Q: What does r2SCAN give for trigonal MnMoP<sub>2</sub> [No. 164]?
A: The magnetic moment is 0.5 μB/atom.

Q: What does rVV10 give for hexagonal WZrS<sub>2</sub>Te<sub>2</sub> [No. 187]?
A: The average volume per atom is 25 A^3/atom.

Task: estimate the PBE result for orthorhombic GeSi<sub>2</sub>O<sub>6</sub> [No. 21].
Answer: average volume per atom 15 A^3/atom

Q: What does PBEsol give for a sheet of GeSb2SeTe3 (-1.5% biaxial strain in its plane)?
A: The direction-averaged hole mass m<sub>h</sub> (harmonic mean) is 0.253 mₑ, the strain energy E<sub>s</sub> is 3.832 meV per atom and the average in-plane stress σ<sub>2D</sub> (+ tensile, − compressive) is -1.922 N/m.

Q: What does r2SCAN+D3(BJ) give for hexagonal MoReS<sub>2</sub>Se<sub>2</sub> [No. 187] (+1% biaxial strain in (0001), no Poisson relaxation)?
A: The ⟨d<sub>NN</sub>⟩ is 2.467 Å, the d<sub>min</sub>(S–first shell) is 2.417 Å and the longest S bond length in the first coordination shell is 2.417 Å.

Q: What does optB88-vdW give for L12 TaCo<sub>3</sub> [No. 221] (+1.5% (110) biaxial strain)?
A: The computed band gap is 0.0 eV.

Q: What does WC give for tetragonal SnPb<sub>2</sub>Ge<sub>3</sub> [No. 119] (remark: doubtful: it includes the strain energy of another functional's geometry)?
A: The formation energy per atom is 0.2 eV atom⁻¹.

Task: estimate the PBEsol result for Sr2CaMoO6 [Fm-3m] (at 8 GPa).
Answer: effective mass of electrons 0.78 mₑ

Q: What does optB88-vdW give for TiNbCu2 [P4mm]?
A: The N(E) within ~0.2 eV of E<sub>F</sub> is 0.586 states/eV per atom and the Fermi velocity averaged over the Fermi surface is 3.409 10⁵ m/s.

Task: estimate the MACE-MPA-0 (machine-learned potential) result for rhombohedral Ge<sub>5</sub>Si<sub>9</sub> [No. 160] (-4.5% (0001) biaxial strain).
Answer: average volume per atom 20 A^3/atom

Task: estimate the PBEsol result for a sheet of NbW2S6 (-1.2% uniaxial strain along a shortest lattice vector).
Answer: work function 5.8 eV

Task: estimate the LDA result for hexagonal MoReSe<sub>4</sub> [No. 187] (remark: doubtful: it includes the strain energy of another functional's geometry).
Answer: formation energy per atom -0.4 eV atom⁻¹

Q: What does SevenNet-l3i5 (machine-learned potential) give for tetragonal MnCoPd<sub>3</sub>Ni<sub>3</sub> [No. 115]?
A: The average volume per atom is 13 A^3/atom.

Q: What does PBE give for Fe5Co2PdNi2 [P4/mmm] (at 4 GPa)?
A: The a-axis length is 2.959 Å, the lattice constant c is 13.51 Å, the mass per unit volume is 8.715 g/cc, the ⟨d<sub>NN</sub>⟩ is 2.468 Å, the d<sub>min</sub>(Pd–first shell) is 2.627 Å and the longest Pd bond length in the first coordination shell is 2.959 Å.

Task: estimate the SevenNet-0+D3(BJ) (machine-learned potential) result for orthorhombic ScB<sub>5</sub>N<sub>6</sub> [No. 38].
Answer: formation energy per atom -1.0 eV atom⁻¹

Q: What does PBEsol give for Mg2SSe [P-4m2] (+2% biaxial strain in the (001) plane)?
A: The static dielectric constant κ is 7.

Task: estimate the PBEsol result for monoclinic MnFeAlAs [No. 4].
Answer: N(E) within ~0.2 eV of E<sub>F</sub> 0.602 states/eV per atom, spin polarization near E<sub>F</sub> -59.17 % and largest local magnetic moment (spin contribution) 1.924 μ_B

Q: What does GFN1-xTB (tight binding) give for rhombohedral SnCSi<sub>6</sub> [No. 160] (+1.5% (0001) biaxial strain)?
A: The average volume per atom is 20 A^3/atom.

Q: What does LDA give for an ultrathin sheet of Cr<sub>4</sub>S<sub>3</sub>OBr<sub>4</sub> (both in-plane lattice constants changed by +1%) (remark: doubtful)?
A: The IP is 5.7 eV.

Q: What does PET-OMAD-S (machine-learned potential) give for tetragonal CaCu<sub>2</sub>O<sub>2</sub> [No. 141] (shear strain of +1.5% between the [110] and [001] directions)?
A: The strain energy E<sub>s</sub> is 0.190 meV per atom and the τ is 0.344 GPa.

Task: estimate the PET-OMAD-S (machine-learned potential) result for trigonal Zr<sub>2</sub>Mo<sub>3</sub>C<sub>3</sub>Sn<sub>2</sub> [No. 156] (under 6 GPa).
Answer: average volume per atom 17 A^3/atom

Q: What does rSCAN give for an ultrathin sheet of GaTe (uniaxial strain ε<sub>xx</sub> = -0.75%, x ∥ shortest lattice vector)?
A: The IP is 5.6 eV.

Q: What does r2SCAN give for HfWMo₂N₄ [C2/m, No. 12] (+3% biaxial (001) strain at constant perpendicular cell length)?
A: The computed band gap is 0.0 eV.

Task: estimate the r2SCAN result for tetragonal CuNi<sub>3</sub>Zn<sub>4</sub> [No. 139] (-0.8% (001) biaxial strain).
Answer: average volume per atom 12 A^3/atom

Q: What does PBE give for trigonal Cd<sub>2</sub>HgS<sub>2</sub>Se [No. 156] (under 2 GPa)?
A: The volume change is -3.660 %.

Q: What does r2SCAN give for tetragonal Pb<sub>2</sub>GaSbO<sub>6</sub> [No. 123]?
A: The formation energy per atom is -1.5 eV atom⁻¹.

Task: estimate the SevenNet-l3i5 (machine-learned potential) result for Al2BiAs [P-4m2].
Answer: average volume per atom 29 A^3/atom

Task: estimate the GW (G0W0 from PBE) result for orthorhombic InGaSTe [No. 31] (+3% uniaxial deformation along [100], cell otherwise fixed).
Answer: computed minimum direct band gap 1.423 eV

Q: What does HSE06 give for CaHBr [P4/nmm] (+2% biaxial strain in the (001) plane)?
A: The computed band gap is 4.9 eV.

Task: estimate the PBE result for tetragonal HfZrN<sub>2</sub> [No. 123].
Answer: N(E) within ~0.2 eV of E<sub>F</sub> 0.303 states/eV per atom and Fermi velocity averaged over the Fermi surface 10.42 10⁵ m/s

Q: What does revPBE give for trigonal InGa<sub>5</sub>P<sub>5</sub>As [No. 156] ([0001] axis strained uniaxially by +2%)?
A: The strain energy E<sub>s</sub> is 3.634 meV per atom and the uniaxial stress (tension positive) is 2.564 GPa.

Task: estimate the PBEsol result for LaAl7N8 [P4/mmm].
Answer: N(E) within ~0.4 eV of E<sub>F</sub> 0.077 states/eV per atom